According to phonons alone in r²SCAN, at 300 K, ScSiSe (P4/nmm) (spin-orbit: if heavy) has a phonon-limited resistivity at 300 K in r2SCAN, with any correction for spin-orbit coupling of 23.62 μΩ cm and a mean free path of electrons at 300 K in r2SCAN, with any correction for spin-orbit coupling of 7.1 nm.